Computed values

* SrHfPd2 intermetallic [P4/mmm]: HISS lowest optical phonon at the zone centre (negative if imaginary) 56.04 cm⁻¹